Computed values

Formula & Case & Method & Shortest Nb–As bond length, q = +2 [Å] & Δr(Nb) from the lattice site, q = +2 [Å] & Shortest Nb–As bond length, q = +1 [Å] & Δr(Nb) from the lattice site, q = +1 [Å] & Shortest Nb–As bond length, q = 0 [Å] & Δr(Nb) from the lattice site, q = 0 [Å] \\
\hline
B3 AlAs & Nb-on-Al substitution (NbAl) & HSE06 & 2.48 & 0.10 & 2.52 & 0.09 & 2.54 & 0.06 \\